Simulation summary

- Cr₂Fe intermetallic (Cmcm): optB88-vdW net moment 0.50 μB/atom
- CoPdAgIn intermetallic (Pmmm), at the lattice parameters of PtPdAgIn: optB88-vdW net moment 0.30 μB/atom
- MnIr2 (Cmmm): LDA (VWN) net moment 0.74 μB/atom
- lithium iron fluoride (LiFeF₆) (R-3), [0001]–[11-20] shear strain: +5.4%: MS-PBEl net moment 0.38 μB/atom
- molybdenum indium oxide (MoInO₄) (Cmmm): HSE net moment 0.17 μB/atom
- BrCl₅K₂Mn (I4mm): HSE net moment 0.33 μB/atom
- NbMoSeTe3 (P3m1), +3% biaxial strain in the (0001) plane: LDA net moment 0.00 μB/atom
- lead iridium fluoride (PbIrF₆) (R-3): HISS (remark: doubtful: it relaxed to a cell whose proportions differ from the given one's by over 8%) net moment 0.12 μB/atom
- elpasolite Cs₂CuF₆K, -2.4% (111) biaxial strain: AK13 net moment 0.20 μB/atom
- Fe₃GaAl₂ intermetallic (P4/mmm), -2.4% (001) biaxial strain: LDA net moment 0.00 μB/atom
- L12 TiCo3 (Pm-3m), +1.2% biaxial strain in the (110) plane: r²SCAN (remark: doubtful) net moment 0.70 μB/atom
- FeRhNi₄ intermetallic (Amm2): WC net moment 1.03 μB/atom
- Fe₃Co₂ intermetallic (Fmmm): LDA net moment 2.12 μB/atom
- Hf2VTiN4 (Pmm2): PBEsol+SOC net moment 0.09 μB/atom
- iron phosphide (Fe₂P) (I4/mcm): SOGGA net moment 0.92 μB/atom; vs lab value: Fe2P (hexagonal, P-62m): saturation moment per atom 0.98 μB
- CaMn2P2 (P-3m1), -0.75% uniaxial strain along [0001]: r²SCAN net moment 1.21 μB/atom